Q: What does HSE give for Sn2Pb3Si3 (Cmm2) (+1% biaxial strain in the (001) plane, other dimensions held)?
A: The electronic DOS in a window of about ±0.2 eV centered on the Fermi energy is 0.087 states/eV per atom, the energy relative to the unstrained structure is 2.161 meV/atom and the avg. in-plane stress (+ = tension) is 1.043 GPa.

Q: What does GGA-PBEsol give for Ta3NbAsN3 (Cm)?
A: The electronic DOS in a window of about ±0.2 eV centered on the Fermi energy is 0.073 states/eV per atom.